DFT results

SiO2 on the polar planes of SiC (4H polytype), O atom (bonded to 2 Si at 1.59 to 1.63 Å with an angle of 127°; 1.6 Å from the defect's centre; 2.8 Å into the amorphous SiO2 from the interface at the Si face (0001) of 4H-SiC) at a Si dangling bond (backed by three O) (charge +1; 4.3 Å into the amorphous SiO2 from the interface at the Si face (0001) of 4H-SiC) in a stack
functional: HSE06 ΔSCF
remark: atoms' shifts narrowly missed their lab check; one small model of the interface
O 1s core-electron binding energy shift (ΔCEBE), zeroed at the interior average of the amorphous SiO2 film without the defect: 1.36 eV

GaSb (space group F-43m), Sn on Sb's site at the coherent twin boundary on (111), a rotation twin, charge -1
functional: r²SCAN
net atomic charge of Sn from Bader analysis, site nearest the fault plane: -0.03 e
nearest-neighbour distance of Sn at the site closest to the fault plane: 2.604 Å
Q_Bader(Sn), far from the fault: -0.03 e
nearest-neighbor distance of Sn far from the fault: 2.602 Å

reaction Ru(EtCp)(dmpd)* + O* → Ru(CH3C(CH2)CHC(CH2)CH2)(EtCp)* + OH* on Ru(10-15), dmpd: 2,4-dimethylpentadienyl
functional: RPBE//rev-vdW-DF2
remark: the barrier may be too low, as DFT didn't follow the whole path; the barrier may be far too high, as the path may not begin at the reactant's lowest pose
activation barrier from reactants adsorbed at infinite separation: 2.94 eV

gaseous NHtBu, name: tert-butylaminyl radical
functional: ωB97X-D3(BJ)
minimum Hirshfeld group charge q(CH3): 0.01 e
maximum Hirshfeld group charge q_max(CH3): 0.03 e
Hirshfeld charge of the C atom with no attached H: 0.02 e
net Hirshfeld charge on the NH fragment: -0.08 e
minimum Hirshfeld spin population of an individual CH3 moiety: 0.00
highest Hirshfeld spin density on any one CH3 group: 0.05

AlMe2Cl adsorbed on dried amorphous SiO2, with strained, exposed Si and 1.4 free OH per nm², coverage 0.69 × 10¹⁴ cm⁻², molecular state
functional: RPA+rSE@PBEsol//r²SCAN+rVV10
remark: not checked against measurements; one small patch, and a learned potential made the glass; counts from the monomer, though the vapour can be largely dimers; the surface is metastable, as it has a lower form; at best metastable, as a reacted form is lower in r2SCAN+rVV10
ΔE_ads (negative means binding): -1.71 eV

In2O3 (Ia-3) doped with tin to 4.8×10²⁰ cm⁻³ (1.56% of the indium sites), neutral dopant in a periodic supercell, site coordinated by 6 O, undoped r2SCAN lattice parameters, site symmetry -3, without SOC
functional: r²SCAN
remark: the same calculation in HSE06 missed its lab check; another form is close in energy, and other methods may prefer it
theoretical change in the gap between the host-like VBM and CBM on doping: -0.033 eV

TiSi (space group Pnma), stoichiometric crystal
functional: PBEsol + transition-state theory with r²SCAN vibrations
remark: the same calculation in r2SCAN missed its lab check on diffusion in compounds; leaves out a mechanism that could be faster; a lower path may exist
Ea of Ti net-transport diffusivity (not tracer) at 300 °C, ∥ c: 5.86 eV
log10 D_Ti (cm²/s) at 100 °C, ∥ c, net transport, not tracer: -78.0
log10 D_Ti (cm²/s) at 300 °C, ∥ c, net transport, not tracer: -50.3
log10 D_Ti (cm²/s) at 400 °C, ∥ c, net transport, not tracer: -42.7

gaseous Ga(vinyl), name: vinylgallium
functional: binary-encounter-Bethe (BEB) theory on Hartree-Fock orbitals with an ωB97M-V threshold
remark: not checked against measurements
total ionisation cross section σ_ion for 70 eV electrons: 8.55 Å²
total ionisation cross section σ_ion for 100 eV electrons: 8.15 Å²
total ionisation cross section σ_ion for 200 eV electrons: 6.42 Å²
total ionisation cross section σ_ion for 500 eV electrons: 3.88 Å²
total ionisation cross section σ_ion for 1000 eV electrons: 2.42 Å²